Calculated properties

[HSE06 ΔSCF on r2SCAN+rVV10 geometries] bare monoclinic ZrO2(-111), C atom (bonded to 2 H, C and Al; C-C 1.54 Å, C-Al 2.00 Å) of intact adsorbed AlEt3, coverage 0.75 per nm² (remark: not checked against measurements): binding-energy shift ΔE_B of the C 1s level relative to C with 2 H, C and Al as neighbors in gaseous Et3Al = -0.91 eV